Simulation summary

compound	space group	method	remark	result
Th(SO4)(OH)2	Pnma	r2SCAN	-	gap slope with pressure 58.8 meV/GPa; theoretical gap slope with log volume -2.91 eV; theoretical least direct gap slope with log volume -2.76 eV; hydrostatic bulk modulus 49.4 GPa
Sr3Co2IrO9	C2	r2SCAN+U	-	gap slope with pressure -0.8 meV/GPa; theoretical gap slope with log volume 0.12 eV; theoretical least direct gap slope with log volume 0.10 eV; log moment slope with log volume 0.19; hydrostatic bulk modulus 149 GPa
Re3Se4Cl	P-1	r2SCAN+rVV10	-	gap slope with pressure -85.1 meV/GPa; theoretical gap slope with log volume 2.60 eV; theoretical least direct gap slope with log volume 2.41 eV; hydrostatic bulk modulus 30.6 GPa
AlVO4	I-4	r2SCAN	-	gap slope with pressure 344 meV/GPa; theoretical gap slope with log volume -2.10 eV; theoretical least direct gap slope with log volume -0.71 eV; hydrostatic bulk modulus 6.1 GPa
NaErS2	R-3m	r2SCAN	4f levels left out	gap slope with pressure -45.8 meV/GPa; theoretical gap slope with log volume 2.30 eV; theoretical least direct gap slope with log volume 1.57 eV; hydrostatic bulk modulus 50.2 GPa
CaPd(PO4)2	P-3	r2SCAN	-	gap slope with pressure 19.1 meV/GPa; theoretical gap slope with log volume -1.38 eV; theoretical least direct gap slope with log volume -1.84 eV; hydrostatic bulk modulus 72.2 GPa
C6H6N2O2	P21/c	r2SCAN+rVV10	-	gap slope with pressure -41.5 meV/GPa; theoretical gap slope with log volume 0.91 eV; theoretical least direct gap slope with log volume 0.93 eV; hydrostatic bulk modulus 22.0 GPa
MgAl2TeS6	C2/c	r2SCAN	-	gap slope with pressure 20.5 meV/GPa; theoretical gap slope with log volume -1.10 eV; theoretical least direct gap slope with log volume -1.43 eV; hydrostatic bulk modulus 53.6 GPa